First-principles data

Q: What does PBEsol give for Ti$_{2}$NbNi in P4/mmm, no. 123?
A: The ρ$_{0λ}$ within the basal plane is 6.571 10⁻¹⁶ Ω m² and the ρλ along the c-axis is 13.39 10⁻¹⁶ Ω m².

Q: What does PET-OMat-S (machine-learned potential) give for Hf$_{2}$V$_{2}$CN$_{2}$ in Imm2, no. 44?
A: The cell volume per atom is 11.8 Å^3/atom.

Task: estimate the r2SCAN+rVV10 result for Sn$_{3}$S$_{4}$Te$_{2}$ in P$\bar{3}$m1, no. 164.
Answer: lowest zone-center optical phonon frequency (negative if imaginary) 18.92 cm⁻¹

Q: What does LDA (VWN) give for Pd2CuAl in Cmmm?
A: The density of states within about 0.2 eV of the Fermi energy is 0.285 states/eV per atom and the mean Fermi velocity ⟨v$_{F}$⟩ is 7.638 10⁵ m/s.

Task: estimate the DD-RSH-CAM result for Ge$_{2}$SiN$_{4}$ in Fd$\bar{3}$m, no. 227 ((111) plane strained biaxially by +1%).
Answer: calculated E$_{g}$ (direct) 3.500 eV

Task: estimate the EAM (force field) result for WPd$_{2}$Ag in P4/mmm, no. 123 ((001) plane strained biaxially by +0.75%).
Answer: strain energy per atom 0.664 meV/atom and average in-plane stress (tensile positive) 0.812 GPa

Q: What does mBEEF give for KLiPdCl$_{6}$ in P312, no. 149 ((11$\bar{2}$0) plane strained biaxially by -0.8%)?
A: The cell volume per atom is 26.5 Å^3/atom.

Task: estimate the r²SCAN result for K$_{3}$BO$_{3}$ in P6$_{3}$/m, no. 176 (using the Tl$_{3}$BO$_{3}$ cell parameters) (remark: without LO-TO splitting).
Answer: top zone-centre optical mode 1284 cm⁻¹